DFT results

LDA gives a neutral lanthanum vacancy defect (14-fold site) in SnLa5Ge2 (Fmmm) (32-atom cell, from the pure elements) (remark: doubtful: it includes the strain energy of another functional's geometry) a formation energy E_f of 1.61 eV.
HSE06 gives a neutral lead vacancy defect in PbSr4O5 (I4) (40-atom cell, from the pure elements) a formation energy E_f of 1.50 eV.
optPBE-vdW gives a neutral V vacancy in VHfNbC3 (P3m1) (24-atom cell, from the pure elements) (remark: doubtful: it includes the strain energy of another functional's geometry) a formation energy E_f of 5.60 eV.
HSE06 predicts that a neutral Ag vacancy (site 1 of 2) in Ag2CdSnS4 (Pm) (32-atom cell, from the pure elements) (remark: doubtful: it includes the strain energy of another functional's geometry) has a formation energy E_f of 1.46 eV.
rev-vdW-DF2 predicts that neutral interstitial lanthanum in Bi8Zn3La4 (Fmm2) (30-atom cell, from the pure elements) (remark: doubtful: it includes the strain energy of another functional's geometry) has a formation energy E_f of 1.82 eV.
HSE06 gives a neutral La-on-In antisite in LaInF6 (Fm-3m) (32-atom cell, from the pure elements) (remark: doubtful: it includes the strain energy of another functional's geometry) a formation energy E_f of -5.05 eV.
GGA-PBEsol predicts that neutral palladium on the arsenic site (8-fold site) in Pd2As (Cc) (36-atom cell, As-rich) has a formation energy E_f of 2.32 eV.
PET-OMAD-S (machine-learned potential) gives neutral gallium on the indium site (site 3 of 3) in Ga4In3AsSb6 (P1) (28-atom cell, from the pure elements) a formation energy E_f of -0.14 eV.
GGA-PBEsol predicts that a neutral Sn-on-Rh antisite in La3Rh2PtSn3 (P31m) (27-atom cell, from the pure elements) has a formation energy E_f of 0.84 eV.
r2SCAN-L predicts that neutral interstitial tellurium in HgCd5SeTe5 (P3m1) (36-atom cell, from the pure elements) (remark: doubtful: it includes the strain energy of another functional's geometry) has a formation energy E_f of 1.24 eV.
PBEsol+D3(BJ) predicts that a neutral P-on-As antisite (site 2 of 3) in GaAl5P3As3 (Pm) (24-atom cell, from the pure elements) (remark: doubtful: it includes the strain energy of another functional's geometry) has a formation energy E_f of -0.27 eV.
SevenNet-l3i5 (machine-learned potential) predicts that a neutral carbon vacancy defect (site 3 of 7) in TiNb3Hf3C7 (Cm) (42-atom cell, from the pure elements) has a formation energy E_f of 0.82 eV.